formula; symmetry; system; theory; remark; result
pristine W(110); -; "reaction [C2H3O2]* + MoO2Cl2 → Cl* + [C2H3O2]MoO2Cl* at a full inhibitor layer of acetic acid (bound by AcOH → C2H3O2* + ½ H2; 7.4 per nm²), 1.48 nm² surface unit cell"; optB88-vdW//r²SCAN+rVV10; not checked against measurements; reaction energy from the separated reactants to the adsorbed products 0.58 eV
(110)-oriented germanium in which every top surface atom carries one H atom; -; etch step (*Ge)(*GeH)2GeH + HF(g) + HF(g) → (*Ge)(*GeH)2GeF + HF(g) + H2(g) (HF replacing H, with a second HF as the proton's relay), 1.36 nm² supercell; HSE06-D3(BJ)//r²SCAN+rVV10; r2SCAN+rVV10 missed its lab check on barriers; "activation energy Ea with respect to the adsorbed reactant state 1.46 eV; transition-state energy relative to the separated reactants 0.98 eV; backward barrier from the surface-bound products 1.68 eV"
gas-phase dissociative ionization e⁻ + i-C3F7OCH3 → CH3OCFCF3⁺ + CF3 + 2 e⁻; -; parent molecule: heptafluoroisopropyl methyl ether; B2GP-PLYP-D3(BJ)//ωB97X-D3(BJ); this method's mean absolute error is over its lab check's limit; thermochemical onset at 0 K 11.08 eV
α-quartz silicon dioxide; P3₂21; F–Sn complex (F_O–Sn_Si), charge 0, spin 1/2, about C1 symmetry, nucleus: Sn with 3 O at 1.93 to 1.97 Å, part of the defect and with the most spin; HSE06; -; "net spin within the atom's Voronoi cell 0.502 electrons; s-orbital spin population in the atom's PAW sphere 0.320 electrons; l = 1 component of the spin population in the atom's PAW sphere 0.145 electrons; integrated d spin density inside the atomic PAW sphere 0.006 electrons; f-projected spin magnetization within the atom's PAW sphere 0.016 electrons"